Calculated properties

At the r2SCAN+rVV10 level, monoclinic ErYO6Se [C2/c, No. 15] shows a cell volume per atom of 12.4 Å³/atom.